Q: What does r2SCAN+rVV10//rev-vdW-DF2 give for the (110) facet of CoAl, Al/Co-terminated, with adsorbed CN (simulation cell of 0.91 nm² in the surface plane) (remark: not checked against measurements; the slab's lower magnetic state isn't used)?
A: The adlayer energy of formation normalized per adsorbate, 1.1 adsorbates per nm², reference gases CH4, NH3 and H2 is 1.74 eV, the adlayer energy of formation normalized per adsorbate, 2.2 adsorbates per nm², reference gases CH4, NH3 and H2 is 1.70 eV, the adlayer energy of formation normalized per adsorbate, 3.3 adsorbates per nm², reference gases CH4, NH3 and H2 is 1.68 eV, the adlayer energy of formation normalized per adsorbate, 4.4 adsorbates per nm², reference gases CH4, NH3 and H2 is 1.63 eV and the adlayer energy of formation normalized per adsorbate, 5.5 adsorbates per nm², reference gases CH4, NH3 and H2 is 1.83 eV.

Task: estimate the rev-vdW-DF2 result for an adlayer of SiH3 on Si-terminated tetragonal WSi2(112) (1.24 nm² cell) (remark: not checked against measurements).
Answer: average formation energy per adsorbed species at 7.2 per square nanometre, relative to SiH4 and H2 in the gas phase -0.47 eV and average formation energy per adsorbed species at 9.6 per square nanometre, relative to SiH4 and H2 in the gas phase -0.20 eV

Q: What does r2SCAN+rVV10//rev-vdW-DF2 give for an adlayer of acac on Co/Si-terminated CoSi(100) (1.17 nm² cell, acac: acetylacetonate) (remark: not checked against measurements; the slab's lower magnetic state isn't used)?
A: The adlayer energy of formation normalized per adsorbate, 0.9 adsorbates per nm², reference gases CH4, H2O and H2 is 4.05 eV, the adlayer energy of formation normalized per adsorbate, 1.7 adsorbates per nm², reference gases CH4, H2O and H2 is 4.02 eV, the adlayer energy of formation normalized per adsorbate, 2.6 adsorbates per nm², reference gases CH4, H2O and H2 is 4.60 eV, the adlayer energy of formation normalized per adsorbate, 3.4 adsorbates per nm², reference gases CH4, H2O and H2 is 4.83 eV, the adlayer energy of formation normalized per adsorbate, 4.3 adsorbates per nm², reference gases CH4, H2O and H2 is 5.22 eV and the adlayer energy of formation normalized per adsorbate, 5.1 adsorbates per nm², reference gases CH4, H2O and H2 is 5.59 eV.

Q: What does rev-vdW-DF2 give for the Pt(111) surface with a cyclopentadienyl adlayer (simulation cell of 1.29 nm² in the surface plane) (remark: not checked against measurements; at best metastable in rev-vdW-DF2; a forced packing, past saturation)?
A: The average formation energy per adsorbed species at 3.9 per square nanometre, relative to CH4 and H2 in the gas phase is 5.13 eV.

Q: What does rev-vdW-DF2 give for atomic phosphorus adsorbed as a layer on Co(0001) (simulation cell of 0.85 nm² in the surface plane) (remark: not checked against measurements)?
A: The average formation energy per adsorbed species at 1.2 per square nanometre, relative to PH3 and H2 in the gas phase is -1.53 eV, the average formation energy per adsorbed species at 4.7 per square nanometre, relative to PH3 and H2 in the gas phase is -1.53 eV, the average formation energy per adsorbed species at 7.1 per square nanometre, relative to PH3 and H2 in the gas phase is -1.44 eV, the average formation energy per adsorbed species at 9.4 per square nanometre, relative to PH3 and H2 in the gas phase is -1.38 eV, the average formation energy per adsorbed species at 10.6 per square nanometre, relative to PH3 and H2 in the gas phase is -1.33 eV and the average formation energy per adsorbed species at 11.8 per square nanometre, relative to PH3 and H2 in the gas phase is -1.29 eV.

Q: What does rev-vdW-DF2 give for the CH3C adlayer on the Ni/Si-terminated NiSi(010) surface (b < a < c) (simulation cell of 1.16 nm² in the surface plane) (remark: not checked against measurements)?
A: The average formation energy per adsorbed species at 0.9 per square nanometre, relative to CH4 and H2 in the gas phase is 1.44 eV, the average formation energy per adsorbed species at 1.7 per square nanometre, relative to CH4 and H2 in the gas phase is 1.45 eV and the average formation energy per adsorbed species at 3.5 per square nanometre, relative to CH4 and H2 in the gas phase is 1.52 eV.

Q: What does optB88-vdW//rev-vdW-DF2 give for an adlayer of NH2 on Al/Rh-terminated RhAl(110) (1.01 nm² cell) (remark: not checked against measurements; the surface itself rearranges; at best metastable in rev-vdW-DF2)?
A: The average formation energy per adsorbed species at 14.8 per square nanometre, relative to NH3 and H2 in the gas phase is 0.14 eV.

Q: What does r2SCAN+rVV10//rev-vdW-DF2 give for Br-covered Al3Ta(110) surface with Al termination (atomic Br adlayer) (simulation cell of 1.4 nm² in the surface plane) (remark: not checked against measurements; the surface itself rearranges; may be far too high, as forms that rebuild the surface were set aside)?
A: The average formation energy per adsorbed species at 7.9 per square nanometre, relative to Br2 in the gas phase is -2.02 eV, the average formation energy per adsorbed species at 8.6 per square nanometre, relative to Br2 in the gas phase is -1.93 eV and the average formation energy per adsorbed species at 10.0 per square nanometre, relative to Br2 in the gas phase is -1.76 eV.

Task: estimate the optB88-vdW//rev-vdW-DF2 result for a methylcyclopentadienyl (MeCp) adlayer on the (0001) face of ruthenium (simulation cell of 1.59 nm² in the surface plane) (remark: not checked against measurements).
Answer: average formation energy per adsorbed species at 0.6 per square nanometre, relative to CH4 and H2 in the gas phase 4.10 eV, average formation energy per adsorbed species at 1.3 per square nanometre, relative to CH4 and H2 in the gas phase 4.15 eV, average formation energy per adsorbed species at 1.9 per square nanometre, relative to CH4 and H2 in the gas phase 4.23 eV, average formation energy per adsorbed species at 2.5 per square nanometre, relative to CH4 and H2 in the gas phase 4.30 eV, average formation energy per adsorbed species at 3.1 per square nanometre, relative to CH4 and H2 in the gas phase 4.80 eV and average formation energy per adsorbed species at 4.4 per square nanometre, relative to CH4 and H2 in the gas phase 5.51 eV

Task: estimate the rev-vdW-DF2 result for the CH overlayer on tetragonal MoSi2(110) (mixed Mo/Si termination) (simulation cell of 1.25 nm² in the surface plane) (remark: not checked against measurements).
Answer: average formation energy per adsorbed species at 0.8 per square nanometre, relative to CH4 and H2 in the gas phase 0.30 eV, average formation energy per adsorbed species at 2.4 per square nanometre, relative to CH4 and H2 in the gas phase 0.44 eV, average formation energy per adsorbed species at 5.6 per square nanometre, relative to CH4 and H2 in the gas phase 0.85 eV, average formation energy per adsorbed species at 6.4 per square nanometre, relative to CH4 and H2 in the gas phase 1.03 eV and average formation energy per adsorbed species at 8.0 per square nanometre, relative to CH4 and H2 in the gas phase 1.37 eV

Task: estimate the rev-vdW-DF2 result for N(CH3)2 on W(110) (simulation cell of 1.14 nm² in the surface plane) (remark: a forced packing, past saturation).
Answer: adlayer energy of formation normalized per adsorbate, 6.1 adsorbates per nm², reference gases CH4, NH3 and H2 1.31 eV and adlayer energy of formation normalized per adsorbate, 7.0 adsorbates per nm², reference gases CH4, NH3 and H2 1.95 eV

Q: What does RPBE//rev-vdW-DF2 give for an adlayer of Cp on Rh(111) (1.57 nm² cell) (remark: not checked against measurements)?
A: The average formation energy per adsorbed species at 0.6 per square nanometre, relative to CH4 and H2 in the gas phase is 5.49 eV, the average formation energy per adsorbed species at 1.3 per square nanometre, relative to CH4 and H2 in the gas phase is 5.56 eV, the average formation energy per adsorbed species at 1.9 per square nanometre, relative to CH4 and H2 in the gas phase is 5.63 eV, the average formation energy per adsorbed species at 2.5 per square nanometre, relative to CH4 and H2 in the gas phase is 5.76 eV and the average formation energy per adsorbed species at 3.2 per square nanometre, relative to CH4 and H2 in the gas phase is 6.37 eV.

Q: What does r2SCAN+rVV10//rev-vdW-DF2 give for a Cp adlayer on silicon-terminated NiSi2(111) (simulation cell of 1.54 nm² in the surface plane) (remark: not checked against measurements; lies above a mixture of thinner and denser layers in rev-vdW-DF2)?
A: The average formation energy per adsorbed species at 3.3 per square nanometre, relative to CH4 and H2 in the gas phase is 6.12 eV and the average formation energy per adsorbed species at 4.6 per square nanometre, relative to CH4 and H2 in the gas phase is 6.40 eV.

Task: estimate the rev-vdW-DF2 result for CH3C on Mo(111) (simulation cell of 1.2 nm² in the surface plane).
Answer: average formation energy per adsorbed species at 0.8 per square nanometre, relative to CH4 and H2 in the gas phase 1.10 eV, average formation energy per adsorbed species at 1.7 per square nanometre, relative to CH4 and H2 in the gas phase 0.94 eV, average formation energy per adsorbed species at 3.3 per square nanometre, relative to CH4 and H2 in the gas phase 0.93 eV, average formation energy per adsorbed species at 4.2 per square nanometre, relative to CH4 and H2 in the gas phase 0.93 eV, average formation energy per adsorbed species at 5.8 per square nanometre, relative to CH4 and H2 in the gas phase 0.95 eV and average formation energy per adsorbed species at 6.7 per square nanometre, relative to CH4 and H2 in the gas phase 1.13 eV

Q: What does optB88-vdW//rev-vdW-DF2 give for an adlayer of atomic N on Si-terminated NbSi2(10-12) (1.53 nm² cell) (remark: not checked against measurements; the surface itself rearranges)?
A: The average formation energy per adsorbed species at 2.0 per square nanometre, relative to N2 in the gas phase is -1.26 eV, the average formation energy per adsorbed species at 3.9 per square nanometre, relative to N2 in the gas phase is -1.17 eV, the average formation energy per adsorbed species at 5.9 per square nanometre, relative to N2 in the gas phase is -1.09 eV and the average formation energy per adsorbed species at 11.7 per square nanometre, relative to N2 in the gas phase is -0.89 eV.

Task: estimate the RPBE//rev-vdW-DF2 result for an adlayer of Cp on Al/Ir-terminated IrAl(110) (1.02 nm² cell) (remark: not checked against measurements).
Answer: average formation energy per adsorbed species at 1.0 per square nanometre, relative to CH4 and H2 in the gas phase 6.36 eV, average formation energy per adsorbed species at 2.0 per square nanometre, relative to CH4 and H2 in the gas phase 6.44 eV and average formation energy per adsorbed species at 3.9 per square nanometre, relative to CH4 and H2 in the gas phase 6.94 eV

Task: estimate the rev-vdW-DF2 result for IrSi(011) (axes b < a < c), Si-terminated, with an atomic H adlayer (simulation cell of 1.57 nm² in the surface plane) (remark: not checked against measurements; the thin slab's top layer has slid).
Answer: average formation energy per adsorbed species at 15.3 per square nanometre, relative to H2 in the gas phase -0.41 eV

Q: What does r2SCAN+rVV10//rev-vdW-DF2 give for Si/Ti-terminated Ti5Si3(0001) with an adlayer of C atoms (simulation cell of 1.44 nm² in the surface plane) (remark: not checked against measurements; the surface itself rearranges; run without spin, with rev-vdW-DF2's change with spin added)?
A: The average formation energy per adsorbed species at 4.9 per square nanometre, relative to CH4 and H2 in the gas phase is 0.44 eV, the average formation energy per adsorbed species at 6.3 per square nanometre, relative to CH4 and H2 in the gas phase is 0.77 eV, the average formation energy per adsorbed species at 10.4 per square nanometre, relative to CH4 and H2 in the gas phase is 1.26 eV and the average formation energy per adsorbed species at 14.6 per square nanometre, relative to CH4 and H2 in the gas phase is 1.51 eV.

Task: estimate the RPBE//rev-vdW-DF2 result for an adlayer of SiH on Ir(111) (1.03 nm² cell).
Answer: average formation energy per adsorbed species at 1.0 per square nanometre, relative to SiH4 and H2 in the gas phase -1.68 eV, average formation energy per adsorbed species at 3.9 per square nanometre, relative to SiH4 and H2 in the gas phase -1.59 eV, average formation energy per adsorbed species at 5.8 per square nanometre, relative to SiH4 and H2 in the gas phase -1.49 eV, average formation energy per adsorbed species at 7.8 per square nanometre, relative to SiH4 and H2 in the gas phase -1.39 eV, average formation energy per adsorbed species at 9.7 per square nanometre, relative to SiH4 and H2 in the gas phase -1.19 eV and average formation energy per adsorbed species at 10.7 per square nanometre, relative to SiH4 and H2 in the gas phase -1.07 eV

Task: estimate the r2SCAN+rVV10//rev-vdW-DF2 result for an adsorbed layer of NH on Si-terminated TaSi2(10-12) (simulation cell of 1.53 nm² in the surface plane) (remark: not checked against measurements).
Answer: average formation energy per adsorbed species at 0.7 per square nanometre, relative to NH3 and H2 in the gas phase -1.13 eV

Q: What does optB88-vdW//rev-vdW-DF2 give for the (110) facet of CoSi2, Co/Si-terminated, with adsorbed CH3C (simulation cell of 1.21 nm² in the surface plane) (remark: not checked against measurements; the surface itself rearranges; a forced packing, past saturation)?
A: The average formation energy per adsorbed species at 10.7 per square nanometre, relative to CH4 and H2 in the gas phase is 2.55 eV.

Task: estimate the RPBE//rev-vdW-DF2 result for a C2H5C5H4 overlayer on Al–Ni-terminated NiAl(110) (simulation cell of 1.64 nm² in the surface plane) (remark: not checked against measurements; lies above a mixture of thinner and denser layers in rev-vdW-DF2).
Answer: average formation energy per adsorbed species at 3.0 per square nanometre, relative to CH4 and H2 in the gas phase 9.17 eV

Task: estimate the optB88-vdW//rev-vdW-DF2 result for SiF-covered Si-terminated ZrSi2(021) (c < a < b setting) (simulation cell of 0.92 nm² in the surface plane) (remark: not checked against measurements; the surface itself rearranges).
Answer: adlayer energy of formation normalized per adsorbate, 12.0 adsorbates per nm², reference gases HF, SiH4 and H2 -1.16 eV

Task: estimate the rev-vdW-DF2 result for adsorbed layer of Ti atoms on N/Ti-terminated TiN(100) (simulation cell of 1.07 nm² in the surface plane) (remark: not checked against measurements).
Answer: adlayer formation energy per adsorbate at 0.9/nm², with bulk Ti as the reference state 2.10 eV, adlayer formation energy per adsorbate at 11.2/nm², with bulk Ti as the reference state 0.11 eV and adlayer formation energy per adsorbate at 14.0/nm², with bulk Ti as the reference state 0.19 eV